{"formula": "Ag6SbBr12", "sg": "R-3", "case": "121Sb Mössbauer spectrum", "xc": "r2SCAN+rVV10", "isomer shift against InSb (Sb) [mm/s]": -7.23, "quadrupole coupling (Sb) [mm/s]": -0.65, "field gradient Vzz (Sb) [×10²¹ V/m²]": 1.49, "field gradient's asymmetry (Sb)": 0.00}
{"formula": "Al4Ni15Sb", "sg": "P4/mmm, No. 123", "case": "Sb-121 Moessbauer spectrometry", "xc": "DFT (r2SCAN)", "isomer shift against InSb (Sb) [mm/s]": 2.75, "quadrupole coupling (Sb) [mm/s]": -2.81, "field gradient Vzz (Sb) [×10²¹ V/m²]": 6.41, "field gradient's asymmetry (Sb)": 0.00}
{"formula": "BaZnSbF7", "sg": "P21/c", "case": "121Sb Mössbauer spectrum", "xc": "DFT (r2SCAN)", "isomer shift against InSb (Sb) [mm/s]": -8.95, "quadrupole coupling (Sb) [mm/s]": 9.87, "field gradient Vzz (Sb) [×10²¹ V/m²]": -22.5, "field gradient's asymmetry (Sb)": 0.24}
{"formula": "Cs2CuSb", "sg": "Cmcm, No. 63", "case": "Sb-121 Moessbauer spectrometry", "xc": "r2SCAN+rVV10", "isomer shift against InSb (Sb) [mm/s]": 1.27, "quadrupole coupling (Sb) [mm/s]": 1.05, "field gradient Vzz (Sb) [×10²¹ V/m²]": -2.39, "field gradient's asymmetry (Sb)": 0.47}
{"formula": "Sb2F13", "sg": "P-1", "case": "121Sb Mössbauer spectrum", "xc": "r2SCAN+rVV10", "isomer shift against InSb (Sb) [mm/s]": 9.68, "quadrupole coupling (Sb) [mm/s]": -4.59, "field gradient Vzz (Sb) [×10²¹ V/m²]": 10.5, "field gradient's asymmetry (Sb)": 0.19}
{"formula": "Ba5In2Sb", "sg": "I4/mcm", "case": "121Sb Mössbauer spectrum", "xc": "DFT (r2SCAN)", "isomer shift against InSb (Sb) [mm/s]": 1.01, "quadrupole coupling (Sb) [mm/s]": -1.39, "field gradient Vzz (Sb) [×10²¹ V/m²]": 3.17, "field gradient's asymmetry (Sb)": 0.00}
{"formula": "Pt5SbTi", "sg": "P4/mmm, No. 123", "case": "Sb-121 Moessbauer spectrometry", "xc": "DFT (r2SCAN)", "isomer shift against InSb (Sb) [mm/s]": 1.99, "quadrupole coupling (Sb) [mm/s]": 1.64, "field gradient Vzz (Sb) [×10²¹ V/m²]": -3.73, "field gradient's asymmetry (Sb)": 0.00}
{"formula": "Cs3CmSb2O6", "sg": "P-3m1, No. 164", "case": "Sb-121 Moessbauer spectrometry", "xc": "DFT (r2SCAN)", "isomer shift against InSb (Sb) [mm/s]": 0.46, "quadrupole coupling (Sb) [mm/s]": 12.67, "field gradient Vzz (Sb) [×10²¹ V/m²]": -28.9, "field gradient's asymmetry (Sb)": 0.00}
{"formula": "O6SbSrTa", "sg": "P-31c, No. 163", "case": "Sb-121 Moessbauer spectrometry", "xc": "DFT (r2SCAN)", "isomer shift against InSb (Sb) [mm/s]": 8.09, "quadrupole coupling (Sb) [mm/s]": -0.51, "field gradient Vzz (Sb) [×10²¹ V/m²]": 1.17, "field gradient's asymmetry (Sb)": 0.00}
{"formula": "marcasite-type CrSb2", "case": "Sb-121 Moessbauer spectrometry", "xc": "DFT (r2SCAN)", "isomer shift against InSb (Sb) [mm/s]": -0.47, "quadrupole coupling (Sb) [mm/s]": 12.58, "field gradient Vzz (Sb) [×10²¹ V/m²]": -28.7, "field gradient's asymmetry (Sb)": 0.04}
{"formula": "Ac2LiS6Sb", "sg": "P21/c, No. 14", "case": "Sb-121 Moessbauer spectrometry", "xc": "DFT (r2SCAN)", "isomer shift against InSb (Sb) [mm/s]": 2.89, "quadrupole coupling (Sb) [mm/s]": -2.34, "field gradient Vzz (Sb) [×10²¹ V/m²]": 5.33, "field gradient's asymmetry (Sb)": 0.13}
{"formula": "MnSbTe", "sg": "P21/c, No. 14", "case": "Sb-121 Moessbauer spectrometry", "xc": "r2SCAN+rVV10", "isomer shift against InSb (Sb) [mm/s]": -1.73, "quadrupole coupling (Sb) [mm/s]": -17.91, "field gradient Vzz (Sb) [×10²¹ V/m²]": 40.8, "field gradient's asymmetry (Sb)": 0.17}
{"formula": "Pd15SbY4", "sg": "P4/mmm, No. 123", "case": "Sb-121 Moessbauer spectrometry", "xc": "DFT (r2SCAN)", "isomer shift against InSb (Sb) [mm/s]": 0.47, "quadrupole coupling (Sb) [mm/s]": -0.18, "field gradient Vzz (Sb) [×10²¹ V/m²]": 0.40, "field gradient's asymmetry (Sb)": 0.00}
{"formula": "SSbSeTl", "sg": "P-1, No. 2", "case": "Sb-121 Moessbauer spectrometry", "xc": "r2SCAN+rVV10", "isomer shift against InSb (Sb) [mm/s]": -4.12, "quadrupole coupling (Sb) [mm/s]": 10.20, "field gradient Vzz (Sb) [×10²¹ V/m²]": -23.3, "field gradient's asymmetry (Sb)": 0.53}
{"formula": "CrSbSe3", "sg": "Pnma, No. 62", "case": "Sb-121 Moessbauer spectrometry", "xc": "r2SCAN+rVV10", "isomer shift against InSb (Sb) [mm/s]": -5.48, "quadrupole coupling (Sb) [mm/s]": 7.97, "field gradient Vzz (Sb) [×10²¹ V/m²]": -18.2, "field gradient's asymmetry (Sb)": 0.14}
{"formula": "Pt9SbSc2", "sg": "P4/mmm, No. 123", "case": "Sb-121 Moessbauer spectrometry", "xc": "DFT (r2SCAN)", "isomer shift against InSb (Sb) [mm/s]": 0.49, "quadrupole coupling (Sb) [mm/s]": -1.65, "field gradient Vzz (Sb) [×10²¹ V/m²]": 3.77, "field gradient's asymmetry (Sb)": 0.00}